Computed values

Formula	Space group	System	Method	Result
cubic Sc3Tl	Pm-3m, cubic	-	optPBE-vdW	average DOS within approximately ±0.2 eV of the Fermi level 2.049 states/eV per atom; mean Fermi speed 1.487 10⁵ m/s; G_H 26.43 GPa; aggregate Young's modulus Y (VRH) 69.29 GPa; C11 89.86 GPa; C12 46.56 GPa
rhombohedral rubidium hexafluoroiridate(V)	R-3m, rhombohedral	-	PBEsol	formation energy per atom -1.92 eV atom⁻¹
trigonal La2STeH2	P-3m1, trigonal	uniaxially strained by +1% along [1-100]	MVS	electron band mass 0.40 m0
orthorhombic Mg4SSe2Te	Aem2, orthorhombic	-	HSE06	formation energy per atom -1.33 eV atom⁻¹
trigonal Zr3Si5C8	P3m1, trigonal	-	HSE06	calculated smallest direct gap 1.477 eV
In4Te2SeS	R3m	+2.25% biaxial strain in the (0001) plane	r2SCAN+D4	V/N 32.7 Å^3/atom
monoclinic FeCo3Pd4Ni6	Pm, monoclinic	-	v2-sregTM	calculated band gap E_g 0.00 eV
B6As5Sb	Pm	-2% biaxial strain in the (100) plane	r²SCAN	calculated band gap E_g 0.84 eV